HSE06 run on Si2GeSn in P2/m, (100) surface, 13.3 Å film, hydrogen-capped finished: computed minimum vertical band gap = 0.683 eV
r²SCAN run on (11-20) ordered In0.6Ga0.4As0.4Sb0.6 surface in R3m, rhombohedral, 4.4 Å film finished: computed minimum vertical band gap = 1.742 eV
r²SCAN run on Mg2V2O7 in C2/m, (110) surface, 5.0 Å film finished: computed minimum vertical band gap = 3.168 eV
vdW-DF3-opt1 run on ordered CuIn0.5Al0.5S2 in I-42m, tetragonal finished: computed minimum vertical band gap = 0.479 eV
PBEsol run on (11-20) CsAcS2 surface in R-3m, rhombohedral, 4.4 Å film finished: computed minimum vertical band gap = 2.588 eV
PBEsol run on MgPbSe2 in R3m, rhombohedral finished: computed minimum vertical band gap = 1.326 eV
HISS run on Y5ScN6 in C2/m, monoclinic finished: computed minimum vertical band gap = 2.164 eV
HSE06 run on In2GaP2Sb in Cm, monoclinic finished: computed minimum vertical band gap = 0.611 eV